Tricarbonyl(1,3-cyclohexadiene)ruthenium adsorbed on a full inhibitor layer of ethanol (bound by EtOH → C2H5O* + ½ H2; 6.7 per nm²), less one molecule per cell, on clean TiN (100) facet (1.78 nm² slab cell, gas phase at 10 Pa) was studied in transition-state theory on optB88-vdW//r²SCAN+rVV10 (remark: not checked against measurements; with estimated vibrations), where its base-10 logarithm of the equilibrium fractional coverage of the intact adsorbate at 250 °C, without reactions equals -6.8.

Within transition-state theory on r²SCAN+rVV10, the reaction O-H* + NiCp2 → O-Ni(C5H5)* + CpH (NiCp2 = bis(cyclopentadienyl)nickel) on a-SiO₂ with a surface OH coverage of 4.1 per nm² (1.45 nm² slab cell, gas phase at 10 Pa) (remark: this method missed its lab check on sticking probabilities; one patch of a glass that a learned potential made; the adsorbed and transition states count from slightly different forms of the surface; the reference surface relaxed to a lower form; the slab has a lower form) is found to have a log10 of the net rate per site in s⁻¹ at 150 °C, for this reaction in the absence of competing ones of -2.0, a log10 of the net rate per site in s⁻¹ at 250 °C, for this reaction in the absence of competing ones of -1.5, a log10 of the net rate per site in s⁻¹ at 350 °C, for this reaction in the absence of competing ones of -1.3 and a log10 of the net rate per site in s⁻¹ at 450 °C, for this reaction in the absence of competing ones of -1.0.

Within rev-vdW-DF2//r²SCAN+rVV10, the reaction O-H* + Hf(NMe2)4 → O-Hf(NMe2)3* + HNMe2 (Hf(NMe2)4 = tetrakis(dimethylamido)hafnium) at a full inhibitor layer of p-toluidine (bound by toluidine + OH* → C7H8N* + H2O; 4.2 per nm²), less one molecule per cell, on amorphous HfO2 with 6.7 OH per nm² (1.19 nm² cell) (remark: not checked against measurements; one patch of a glass that a learned potential made) is found to have a reaction energy from the separated reactants to the separated products of 0.29 eV.

Within transition-state theory on r²SCAN+rVV10, tricarbonyl(trimethylenemethane)ruthenium adsorbed on a full inhibitor layer of pinacolborane (bound by HBpin → BC6H12O2* + ½ H2; 2.5 per nm²), less one molecule per cell, on bare Ru(0001) slab (1.57 nm² slab cell, gas phase at 10 Pa) (remark: not checked against measurements; with estimated vibrations) is found to have a base-10 logarithm of the equilibrium fractional coverage of the intact adsorbate at 250 °C, without reactions of 0.0.

The reaction AlEt3 → C6H14Al* + H* (by C-H scission; AlEt3 = triethylaluminium) at a full inhibitor layer of butanethiol (bound by BuSH → C4H9S* + ½ H2; 6.1 per nm²), less one molecule per cell, on bare W(110) slab (1.48 nm² supercell) was studied in r²SCAN+rVV10 (remark: not checked against measurements; the inhibitors move aside, over an unknown barrier; the reference layer relaxed to a lower form), where its ΔE_rxn (separated reactants → adsorbed products) equals -0.70 eV.